Simulation summary

r2SCAN gives S at the coincidence boundary between Ru (0001) and hexagonal wurtzite AlN (000-1) terminated by N (substituting on the most open Ru site, one solute atom per 0.76 nm², matched at 4:3 surface cells, rotated by 30°, AlN strained by 0.5% and 0.5%) (remark: not checked against measurements; an idealized interface, with no sites tried inside the AlN) an energy change on moving the solute from a substitutional site in bulk Ru to the segregation site of -2.38 eV.
r²SCAN+rVV10 predicts that S at the CSL interface of Ru(0001) with two graphene layers (substituting for Ru 1.2 Å from the interface plane, one solute atom per 0.82 nm², matched at 13:16 surface cells, rotated by 13.9°, graphene strained by -1% and -1%) (remark: not checked against measurements; an idealized interface, with no sites tried inside the graphene) has an energy change on moving the solute from a substitutional site in bulk Ru to the segregation site of -2.50 eV.